Computed values

Crystal	System	Functional	Remark	Molecular E_ads, negative for exothermic adsorption [eV]
clean W(110) surface	AlCl3 adsorbed on a full inhibitor layer of butanethiol (bound by BuSH → C4H9* + S* + ½ H2; 2.7 per nm²), 1.48 nm² cell	optB88-vdW//r2SCAN+rVV10	not checked against measurements; the inhibitors move aside, over an unknown barrier	-1.81
non-crystalline Si3N4 with 4.3 surface NH2 and 4.3 surface NH per square nanometer	trichloro(cyclopentadienyl)hafnium adsorbed on a full inhibitor layer of acetic acid (bound by AcOH + NH2* → C2H3O2* + NH3; 4.3 per nm²), 1.16 nm² cell	ωB97M-V//r2SCAN+rVV10	not checked against measurements; one patch of a glass that a learned potential made; the slab has a lower form	-1.27